At the r²SCAN+rVV10 level, the otherwise clean, siloxane-terminated (0001) surface of α-quartz SiO2 at an adsorbed HF coverage of 3.5 nm⁻² (periodic surface cell, 1.44 nm² in area) (remark: a rebuilt layer, which a real surface needn't reach; from a provisional projection) shows a mean ICOHP per F–Si bond, added F with 1 Si neighbours of -8.84 eV and a mean F-Si bond order (ICOBI) for added F bonded to 1 Si of 0.65.